* monoclinic HfO2 [P21/c], Sn on Hf's site next to interstitial N, charge +2, spin 1/2, about C1 symmetry, nucleus: O with 1 N at 1.37 Å and 3 Hf at 2.24 to 2.41 Å, 1.37 Å from the atom with the most spin: PBEsol on HSE06 geometries ¹⁷O hyperfine coupling (A_xx + A_yy + A_zz)/3 -6.10 MHz, axial component of the ¹⁷O hyperfine tensor, (A∥ − A_iso)/2 -20.7 MHz, ¹⁷O quadrupole coupling constant -11.1 MHz, N↑ − N↓ in the atom's Voronoi cell 0.116 electrons
* monoclinic ZrO2, pair made of an Al substitutional on Zr and a N substitutional on O, charge +1, spin 1/2, on the O site with 3 Zr at a mean 2.09 Å, about C1 symmetry, nucleus: O with 3 Zr at 2.11 to 2.23 Å and 1 Al at 2.41 Å, 2.7 Å from the atom with the most spin: r²SCAN on HSE06 geometries (remark: this charge is never the stable one; in a test radical the isotropic part was over 25% off the all-electron value) ¹⁷O hyperfine coupling (A_xx + A_yy + A_zz)/3 -8.02 MHz, axial component of the ¹⁷O hyperfine tensor, (A∥ − A_iso)/2 -4.41 MHz
* corundum (Al2O3), Ta interstitial defect, charge +1, spin 1, about S6 symmetry, nucleus: O with 4 Al at 1.82 to 1.98 Å, 4.48 Å from the atom with the most spin, mean of 6 alike: PBEsol on HSE06 geometries ¹⁷O hyperfine coupling (A_xx + A_yy + A_zz)/3 -0.68 MHz, axial component of the ¹⁷O hyperfine tensor, (A∥ − A_iso)/2 -0.17 MHz, ¹⁷O quadrupole coupling constant 2.05 MHz, N↑ − N↓ in the atom's Voronoi cell 0.001 electrons